Simulation summary

Formula	System	Method	Remark	pre-modification ⟨ICOHP(Ga–As)⟩ over unbroken backbonds of outward-displaced surface Ga coordinated by 5 added F [eV]	Mean post-modification ICOHP of the unbroken back bonds to arsenic for a lifted surface gallium atom bonded to 5 of the added fluorine atoms [eV]
initially bare GaAs(110), after adsorbing 22.2 F per nm²	1.35 nm² cell	r2SCAN+rVV10	a rebuilt layer, which a real surface needn't reach; from a provisional projection	-4.96	-4.95